With r2SCAN, we obtain for an In atom (bonded to 6 O; 3.60 Å from the defect) at interstitial H (charge -1; as a hydroxyl; nearest metals In at 2.6 Å, In at 2.8 Å, In at 2.8 Å, In at 2.9 Å and Ga at 3.0 Å) in amorphous In-Ga oxide (In:Ga = 3:1) (remark: such values missed their lab check, which had only other elements; a learned potential made the glass; the structure isn't a minimum in HSE06; it may ionize in a larger cell; metals trap two of the electrons, and in HSE06 such forms are almost never as stable as charge +1; includes a lasting rearrangement of the glass) a ¹¹⁵In nuclear quadrupole coupling constant (C_Q) of -184 MHz and an EFG asymmetry parameter η of 0.64.
With HSE06 on r2SCAN geometries, we obtain for an In atom (bonded to 4 O; to 5 O without the defect; 3.51 Å from the defect) at an O vacancy holding two H (charge 0; as two H on metals; the missing O was bonded to 2 In, 1 Ga and 1 Zn; nearest metals In at 1.6 Å, Ga at 1.8 Å, Zn at 2.7 Å, In at 3.3 Å and Ga at 3.8 Å) in amorphous multicomponent oxide with In, Ga and Zn cations in a mole ratio of 1:3:2 (remark: such values missed their lab check, which had only other elements; a learned potential made the glass; the structure isn't a minimum in HSE06; includes a lasting rearrangement of the glass) a ¹¹⁵In nuclear quadrupole coupling constant (C_Q) of -144 MHz.
Calculations on an In atom (bonded to 5 O; to 6 O without the defect; 2.50 Å from the defect) at an O vacancy (charge +2; the missing O was bonded to 4 In; nearest metals In at 2.3 Å, In at 2.5 Å, In at 2.6 Å, In at 2.7 Å and Zn at 3.2 Å) in amorphous ternary oxide containing indium and zinc in a mole ratio of 5 to 1 with HSE06 on r2SCAN geometries (remark: such values missed their lab check, which had only other elements; a learned potential made the glass) yield a ¹¹⁵In nuclear quadrupole coupling constant (C_Q) of -135 MHz.
With r2SCAN, we obtain for an In atom (bonded to 6 O; 3.92 Å from the defect) at an O vacancy (charge +2; the missing O was bonded to 3 In; nearest metals In at 2.2 Å, In at 2.2 Å, In at 2.8 Å, In at 3.3 Å and In at 3.6 Å) in amorphous ternary oxide containing indium and zinc in a mole ratio of 2 to 1 (remark: such values missed their lab check, which had only other elements; a learned potential made the glass; includes a lasting rearrangement of the glass) a ¹¹⁵In nuclear quadrupole coupling constant (C_Q) of -262 MHz and an EFG asymmetry parameter η of 0.09.
With r2SCAN, we obtain for an In atom (with a share of the trapped electrons; neighbours O at 2.12, 2.15, 2.23 and 2.42 Å; nearest metal In at 2.95 Å; 1.82 Å from the defect) at an O vacancy holding one H (charge -1; as H on metal; the missing O was bonded to 2 In, 1 Ga and 1 Zn; nearest metals In at 1.5 Å, In at 1.8 Å, In at 2.6 Å, In at 2.8 Å and Ga at 3.4 Å) in amorphous multicomponent oxide with In, Ga and Zn cations in a mole ratio of 2:3:1 (remark: such values missed their lab check, which had only other elements; a learned potential made the glass; metals trap two of the electrons, and in HSE06 such forms are almost never as stable as charge +1) a ¹¹⁵In nuclear quadrupole coupling constant (C_Q) of 237 MHz and an EFG asymmetry parameter η of 0.60.
With r2SCAN, we obtain for an In atom (bonded to 6 O; 3.76 Å from the defect) at interstitial H (charge -1; as H on metal; nearest metals Zn at 1.7 Å, In at 1.8 Å, Ga at 3.0 Å, Zn at 3.0 Å and Ga at 3.5 Å) in amorphous InGaZnO4 (cooled at 270 K/ps) (remark: such values missed their lab check, which had only other elements; a learned potential made the glass; usually not the lowest form at this charge) a ¹¹⁵In nuclear quadrupole coupling constant (C_Q) of -177 MHz and an EFG asymmetry parameter η of 0.20.
With r2SCAN, we obtain for an In atom (bonded to 5 O and 1 H; to 6 O without the defect; 2.28 Å from the defect) at an O vacancy holding one H (charge +1; as H on metal; the missing O was bonded to 1 In, 1 Ga and 2 Zn; nearest metals Zn at 1.9 Å, Zn at 1.9 Å, In at 2.3 Å, Ga at 2.9 Å and Ga at 3.6 Å) in amorphous multicomponent oxide with In, Ga and Zn cations in a mole ratio of 1:1:2 (remark: such values missed their lab check, which had only other elements; a learned potential made the glass) a ¹¹⁵In nuclear quadrupole coupling constant (C_Q) of -384 MHz and an EFG asymmetry parameter η of 0.28.
With r2SCAN, we obtain for an In atom (bonded to 6 O; 2.75 Å from the defect) at interstitial H (charge +1; as a hydroxyl; nearest metals In at 2.5 Å, In at 2.7 Å, In at 2.7 Å, In at 2.7 Å and Zn at 2.7 Å) in amorphous multicomponent oxide with In, Ga and Zn cations in a mole ratio of 2:2:1 (remark: such values missed their lab check, which had only other elements; a learned potential made the glass; includes a lasting rearrangement of the glass) a ¹¹⁵In nuclear quadrupole coupling constant (C_Q) of -227 MHz and an EFG asymmetry parameter η of 0.46.
Calculations on an In atom (bonded to 6 O; 2.73 Å from the defect) at interstitial H (charge +1; as a hydroxyl; nearest metals Zn at 2.6 Å, In at 2.7 Å, In at 2.7 Å, In at 2.9 Å and Zn at 2.9 Å) in amorphous multicomponent oxide with In, Ga and Zn cations in a mole ratio of 5:1:6 with r2SCAN (remark: such values missed their lab check, which had only other elements; a learned potential made the glass) yield a ¹¹⁵In nuclear quadrupole coupling constant (C_Q) of -189 MHz and an EFG asymmetry parameter η of 0.72.
Calculations on an In atom (bonded to 5 O; 2.94 Å from the defect) at interstitial H (charge -1; as a hydroxyl; nearest metals Zn at 2.4 Å, Zn at 2.4 Å, In at 2.6 Å, In at 2.7 Å and In at 2.9 Å) in amorphous multicomponent oxide with In, Ga and Zn cations in a mole ratio of 3:1:2 with r2SCAN (remark: such values missed their lab check, which had only other elements; a learned potential made the glass; the structure isn't a minimum in HSE06; it may ionize in a larger cell; metals trap two of the electrons, and in HSE06 such forms are almost never as stable as charge +1; includes a lasting rearrangement of the glass) yield a ¹¹⁵In nuclear quadrupole coupling constant (C_Q) of -97 MHz and an EFG asymmetry parameter η of 0.66.
With r2SCAN, we obtain for an In atom (bonded to 6 O at 2.09 to 2.21 Å) in amorphous multicomponent oxide with In, Ga and Zn cations in a mole ratio of 3:2:1 (defect-free, quenched sample 1) (remark: such values missed their lab check, which had only other elements; a learned potential made the glass; the sign means little, as η is near 1) a ¹¹⁵In nuclear quadrupole coupling constant (C_Q) of -85 MHz and an EFG asymmetry parameter η of 0.98.
Calculations on an In atom (bonded to 6 O; to 5 O without the defect; 2.76 Å from the defect) at interstitial H (charge -1; as a hydroxyl; nearest metals Ga at 2.5 Å, Ga at 2.6 Å, In at 2.7 Å, In at 2.7 Å and In at 2.8 Å) in amorphous multicomponent oxide with In, Ga and Zn cations in a mole ratio of 2:1:1 with LAK on r2SCAN geometries (remark: such values missed their lab check, which had only other elements; a learned potential made the glass; metals trap two of the electrons, and in HSE06 such forms are almost never as stable as charge +1; includes a lasting rearrangement of the glass) yield a ¹¹⁵In nuclear quadrupole coupling constant (C_Q) of 230 MHz.
With HSE06 on r2SCAN geometries, we obtain for an In atom (bonded to 5 O at 2.06 to 2.18 Å) in amorphous In-Ga-Zn oxide (In:Ga:Zn = 1:1:4) (defect-free, quenched sample 1) (remark: such values missed their lab check, which had only other elements; a learned potential made the glass) a ¹¹⁵In nuclear quadrupole coupling constant (C_Q) of 94 MHz.
Calculations on an In atom (bonded to 6 O; 3.24 Å from the defect) at interstitial H (charge -1; as H on metal; nearest metals In at 1.9 Å, In at 2.0 Å, Ga at 2.8 Å, Ga at 3.0 Å and In at 3.1 Å) in amorphous In-Ga-Zn oxide (In:Ga:Zn = 10:1:1) with r2SCAN (remark: such values missed their lab check, which had only other elements; a learned potential made the glass; usually not the lowest form at this charge; the sign means little, as η is near 1) yield a ¹¹⁵In nuclear quadrupole coupling constant (C_Q) of 195 MHz and an EFG asymmetry parameter η of 0.97.
With HSE06 on r2SCAN geometries, we obtain for an In atom (bonded to 5 O; 3.94 Å from the defect) at an O vacancy (charge 0; the missing O was bonded to 4 Ga; nearest metals Ga at 1.8 Å, Ga at 2.1 Å, Ga at 2.3 Å, Ga at 2.3 Å and Ga at 3.2 Å) in amorphous ternary oxide containing indium and gallium in a mole ratio of 1 to 2 (remark: such values missed their lab check, which had only other elements; a learned potential made the glass) a ¹¹⁵In nuclear quadrupole coupling constant (C_Q) of -303 MHz.
Calculations on an In atom (bonded to 4 O and 1 H; to 5 O without the defect; 2.06 Å from the defect) at an O vacancy holding one H (charge -1; as H on metal; the missing O was bonded to 2 In and 2 Zn; nearest metals Zn at 1.8 Å, Zn at 1.9 Å, In at 2.1 Å, In at 2.5 Å and Zn at 3.6 Å) in amorphous multicomponent oxide with In, Ga and Zn cations in a mole ratio of 4:2:3 with HSE06 on r2SCAN geometries (remark: such values missed their lab check, which had only other elements; a learned potential made the glass; it may ionize in a larger cell; metals trap two of the electrons, and in HSE06 such forms are almost never as stable as charge +1; the sign means little, as η is near 1) yield a ¹¹⁵In nuclear quadrupole coupling constant (C_Q) of 383 MHz.